Simulation summary

SevenNet-0 (machine-learned potential) predicts that Ga4Mn3YO12 (space group Im-3, #204) (remark: not the ground state) has a B0 of 179 GPa.
DFT (r2SCAN) gives a (110)-oriented strontium pyroniobate surface (space group C2/m, #12) (film 5.6 angstroms in thickness) a conduction band minimum below the vacuum level of 2.2 eV.
SG4 predicts that neutral antisite Sn on the As sublattice (site 1 of 2) in Sn4As3S (space group Cmmm, #65) (32 atoms per supercell) has a density of electronic states g(E) within roughly 0.4 eV on either side of the Fermi level of 0.431 states/eV per atom.
hybrid DFT (HSE06) gives a Cd-on-Zn substitution (next to 3 In and 6 La) in InZnLa (space group P31m, #157) (1 in every 9 substituted) a substitutional energy of 0.1 eV.
r2SCAN+rVV10 predicts that a (010)-oriented Pd3MgP surface (space group P21/m, #11) (film 3.9 angstroms in thickness) has a surface energy per unit area of 1.2 J m-2.
DFT (r2SCAN) predicts that a (001)-oriented RuTa2 surface (space group I4/mmm, #139) (film 9.7 angstroms in thickness) has a work function of 4.3 eV.
PBEsol+D3(BJ) gives a film, in (100) orientation, of Al2CaSe4 (thickness t ≈ 7 Å (ordered-cell indices)) a computed minimum direct band gap of 2.958 eV.
DFT (r2SCAN) gives AuCuCs2I6 (space group I4/mmm, #139) an atomic volume of 41 Å³ per atom.
DFT (r2SCAN) predicts that a (001)-oriented NiMgO3 surface (space group Pnma, #62) (film 9.7 angstroms in thickness) has an IP of 6.3 eV.
DFT (LDA) gives Al8Ti15NaN8 (space group P3m1, #156) a density of electronic states g(E) within roughly 0.4 eV on either side of the Fermi level of 0.445 states/eV per atom.
DFT (r2SCAN) gives Sn6SiGe3 (space group Imm2, #44) a density ρ of 5.351 g/cc, a mean NN distance of 2.636 Å, a lattice parameter a of 4.358 Å, a b of 4.383 Å, a lattice parameter c of 31.14 Å and a mean separation ⟨d⟩ between silicon and its 4 closest neighbors of 2.578 Å.
MACE-MPA-0 (machine-learned potential) predicts that the neutral W self-interstitial in Sn3WS5Se3 (space group Cm, #8) (24-atom simulation cell, with respect to the elemental phases) has a formation energy of 0.8 eV.